| compound | functional | energy per atom referenced to the P4132 structure [meV atom⁻¹] |
|---|---|---|
| epsilon-manganese | SevenNet-l3i5 (machine-learned potential) | -9.95 |